Computed values

formula	space group	expt.	theory	remark	result
TlSeH	I4/m	-	r2SCAN	-	enthalpy of formation -0.2 eV atom⁻¹
AgScSe2	P-3m1	-	r2SCAN+rVV10	without LO-TO splitting	highest phonon wavenumber at q = 0 (without LO–TO splitting) 270 1/cm
Ni2GaAl2Si	I-42d	-	r2SCAN	-	total magnetic moment per atom 0.0 μB per atom
Na2BeCl4	Pc	Na2BeCl4 (phase not stated): formation enthalpy -1324.2 kJ/mol (298 K)	r2SCAN	-	enthalpy of formation -1.9 eV atom⁻¹
KLiS	P4/nmm	-	HSE06	-	theoretical direct gap Eg^dir 4.30 eV
PbHfO3	Ima2	-	r2SCAN	-	electronic contribution to the dielectric constant from r2SCAN 5.56
NbV2	P63/mmc	-	r2SCAN	-	electron velocity at the Fermi level 1.98 10⁵ m/s
Li6PbSi	P3m1	-	PBEsol	-	total magnetic moment per atom 0.0 μB per atom
BaSnS2	P21/c	-	r2SCAN+rVV10	-	m*_DOS,e 0.70 m0; minimum directional electron effective mass 0.22 m0; electron effective mass in the heaviest direction 0.95 m0; CB to CB+1 separation ΔE at the CBM k-point 0.57 eV; DOS effective mass md* for holes 0.85 m0; smallest principal effective mass of holes 0.36 m0
Lu4ReTe2	I4/mcm	-	r2SCAN+rVV10	-	enthalpy of formation -0.9 eV atom⁻¹
SrCd2Ga2	I4/mmm	-	r2SCAN	-	total magnetic moment per atom 0.0 μB per atom
CdCl	P21/m	-	r2SCAN+rVV10	-	mass density 4.51 g/cc; cohesive energy Ec 2.31 eV atom⁻¹
Mg3ZrN	P3m1	-	r2SCAN with the coupling to phonons	-	linear specific heat coefficient at the r2SCAN level 3.38 mJ/(mol K²)
YInSb2O8	P2/c	-	a calculation of effective masses (r2SCAN on HSE06's structure, without spin-orbit coupling)	-	average effective mass of holes 4.78 m0; m*_DOS,e 0.32 m0; minimum directional electron effective mass 0.30 m0; electron effective mass in the heaviest direction 0.35 m0; CB to CB+1 separation ΔE at the CBM k-point 2.07 eV; DOS effective mass md* for holes 9.60 m0
Mg2RhPt	Fm-3m	-	PBEsol	-	average volume per atom 15 Å^3/atom
LiAgMgI4	I-4	-	HSE06	-	theoretical direct gap Eg^dir 4.11 eV